Crystal & Case & Method & Remark & Result \\
\hline
polar orthorhombic ZrO₂ & Ru replacing Zr & r²SCAN & - & Bader charge of the Ru atom (defect charge -2) 1.18 e; Bader charge of the Ru atom (defect charge -4) 0.47 e \\
gas-phase dissociation Hf(NEtMe)4 → Hf(NEtMe)3 + NEtMe & - & PBE0-D3(BJ)//ωB97X-D3(BJ) & not checked against measurements & bond dissociation energy at 0 K 3.94 eV \\
polar Pca2_1 HfO₂(111) slab between the N faces of two WN(0001) electrodes shorted together & thickness 6 cation planes, NiAs-structured WN strained in plane to the ferroelectric, atomically sharp interfaces, monodomain, polarization with respect to the cubic fluorite phase & r²SCAN+rVV10 & not checked against measurements & lower principal strain of the electrode to fit the film (positive if tensile) -5.0 %; higher principal strain of the electrode to fit the film (positive if tensile) -2.5 % \\
a-InGaZnO₄ (low density, 5.53 g/cc) & O atom (bonded to 1 In, 1 Ga and 2 Zn at 1.93 to 2.24 Å), pristine, quenched model 3 & r²SCAN & such values missed their lab check; a learned potential made the glass & quadrupole coupling C_Q of ¹⁷O -2.73 MHz; field-gradient asymmetry η 0.84 \\
elementary step Si₂H₆_ad → 2 SiH₃_ad on Rh(111) with a Si precoverage of 9.9 × 10¹⁴ atoms/cm² & supercell area of 1.01 nm² & harmonic transition-state theory on r²SCAN+rVV10//rev-vdW-DF2 & the same calculation in rev-vdW-DF2 missed its lab check on clean surfaces' barriers; the slab's lower magnetic state isn't used & log10 of the forward rate constant in s⁻¹ (200 °C) 7.3; log10 of the forward rate constant in s⁻¹ (300 °C) 8.0; log10 of the forward rate constant in s⁻¹ (400 °C) 8.5; log10 of the backward rate constant in s⁻¹ (300 °C, per site at unit coverages) -5.4; log10 of the reaction probability per collision from the gas (300 °C) -3.8 \\
amorphous In-Ga-Zn-O (In:Ga:Zn = 1:1:2) & Zn atom (bonded to 4 O; 3.28 Å from the defect) at an O vacancy (charge 0; the missing O was bonded to 2 In and 2 Zn; nearest metals Zn at 1.7 Å, In at 2.2 Å, In at 2.6 Å, Zn at 3.0 Å and Ga at 3.1 Å) & r²SCAN & such values missed their lab check; a learned potential made the glass & quadrupole coupling C_Q of ⁶⁷Zn -14.0 MHz; field-gradient asymmetry η 0.87 \\
clean Si(001)-(2×1) with one top-layer Sn neighbour that is not bonded to the reaction site, at the nearest like site & reaction BH3(g) → BH2* + H* (dissociative adsorption) at the two atoms of one dimer (bare Si and bare Si), 2.36 nm² supercell & r²SCAN+rVV10 & - & length of the new B-Si bond in the product 1.94 Å; length of the new H-Si bond in the product 1.50 Å \\
hexagonal La₂O₃ & Ge–N defect pair (Ge_La–N_O), charge +2, at a 4-fold site of O, C1 symmetry, local vibrational mode: the 2nd highest of 3 found about its light atoms & HSE06 at r²SCAN's lattice & its lab check passed, but had no case like this; further local modes may be missing & harmonic wavenumber 685 cm-1 \\
V_O in a Ti₃AlC(001)/a-HfO₂/Ti₃AlC(001) stack & site in the amorphous HfO₂ film with 4 Hf bonds, 9.2 Å from the electrode's outermost plane at interface 1, 7.2×10¹³ cm⁻² & LAK & one site in one model; not checked against measurements & formation energy at the electrode's Fermi level (against O2 molecules) 6.60 eV; scavenging energy to move this site's O into the electrode (negative if favourable) (between the electrode's inner atoms) 2.53 eV; scavenging energy to move this site's O into the electrode (negative if favourable) (in a vacancy of C that the electrode already has) 1.14 eV; energy to move this site's O to the nearer interface (negative if favourable) 1.89 eV \\
fluorine adatom on the silicon-terminated CoSi₂(111) surface & - & detailed balance with unit sticking on RPBE//rev-vdW-DF2 & the same calculation in rev-vdW-DF2 missed its lab check on binding energies & log10 of the desorption rate constant in s⁻¹ (200 °C) -33.2; log10 of the desorption rate constant in s⁻¹ (300 °C) -24.9; log10 of the desorption rate constant in s⁻¹ (400 °C) -19.1 \\
a 4-atom Rh cluster on bare cubic TaN(100), distorted & unreacted with the surface & GGA-PBEsol & the same calculation in r2SCAN+rVV10 missed its lab check; a soft, vacancy-free slab, unlike the real crystal & energy of the heaped or upright form less the flat-lying form 0.35 eV \\
a-Al₂O₃ slab with 7.2 surface OH per nm² & reaction O-H* + BuCN → O-(BuCN·H)* (BuCN = pentanenitrile), surface cell area 1.11 nm² & ωB97M-V//r²SCAN+rVV10 & r2SCAN+rVV10 missed its lab check on barriers; a higher saddle may lie on the way; one patch of a glass that a learned potential made; the slab has a lower form & activation barrier (from the adsorbed state) 1.68 eV; transition-state energy (relative to the separated reactants) 0.48 eV \\
Ge(111), with one H on each top Ge atom & band of the Ge-H stretch of GeH bonded to three Ge (one mode per cell) at the reacting site before the step Ge-H* + HfCl4 → Ge-HfCl3* + HCl, 1.2 nm² cell & rev-vdW-DF2 & not checked against measurements & infrared intensity (per cell, field normal to the surface) 24 km/mol \\
PH3 adsorbed on a free monolayer of WS2 & coverage 0.72 per nm², intact & r²SCAN+rVV10 & - & shortest nonbonded distance from adsorbate P to surface S 3.48 Å; largest change in P-H bond length on adsorption 0.002 Å \\
metal-insulator-metal stack of monoclinic (010) HfO₂ with (001) TiN electrodes and an additional oxygen dose of 3.7 × 10¹⁴ atoms/cm² & added Al atom (bonded to 5 O at 1.84 to 1.98 Å; 2.4 Å into the monoclinic HfO2(010) from the electrode's outer plane) at Al on N's site (2.4 Å into the monoclinic HfO2(010) from the electrode's outer plane) in a stack & LAK ΔSCF on r²SCAN geometries & atoms' shifts narrowly missed their lab check; one small model of the interface; includes a wider rearrangement of the stack; atoms move off their sites; the oxide's binding energies are probably too high & core-level Al 2p binding energy (from the Fermi level, calibrated to one measured line) 75.40 eV \\
HfO2 & recoiling O atom, monoclinic baddeleyite structure, axes a < b < c, β = 99°, bonded to 3 Hf, 192-atom cell at 0 K, kicked along [0.79 -1 0.68], 33° from pointing at a bonded neighbour, on a line that passes 1.0 Å from the O atom 2.6 Å ahead, one trajectory after a recoil of 29.7 eV & HSE06 on r²SCAN geometries & not checked against measurements & energy stored in the relaxed damage 5.28 eV \\